formula & functional & minimum adsorbate–surface C–Mo distance [Å] & longest Mo-C bond length in the adsorbate [Å] & max. C-C bond length (adsorbate) [Å] \\
\hline
Mo(PhMe)2 adsorbed on Mo(110) & rev-vdW-DF2 & 2.25 & 2.48 & 1.50 \\